Calculated properties

A Cl atom (in BCl2; bonded to B; one of 2 alike) of the adsorbed product of the step Si-H* + BCl3 → Si-BCl2* + HCl on H-covered Si(100)-p(2×1) with all dimers doubly occupied (one H per dimer Si) (coverage 0.85 per nm²) was studied in HSE06 ΔSCF on r2SCAN+rVV10 geometries (remark: its lab check passed, but had no case like this; the product may have lower forms), where its core-level Cl 2p3/2 binding energy (from the vacuum level of the adsorbate-free surface, calibrated to one measured line) equals 204.74 eV.
The reaction [S]* + Hf(OtBu)4 → OtBu* + [S]Hf(OtBu)3* (Hf(OtBu)4 = tetrakis(tert-butoxo)hafnium) at a full inhibitor layer of butanethiol (bound by BuSH → C4H9* + S* + ½ H2; 2.7 per nm²), less one molecule per cell, on bare W(110) (1.48 nm² cell, gas at 10 Pa) was studied in transition-state theory on r2SCAN+rVV10 (remark: not checked against measurements; from a constrained structure, not a true saddle; the product can fall back, so it assumes a further step that takes 1 s; the separated products may be too high; with estimated vibrations), where its log10 of the net rate per site in s⁻¹, ignoring competing reactions (150 °C) equals -13.8, its log10 of the net rate per site in s⁻¹, ignoring competing reactions (250 °C) equals -15.4 and its log10 of the net rate per site in s⁻¹, ignoring competing reactions (350 °C) equals -16.4.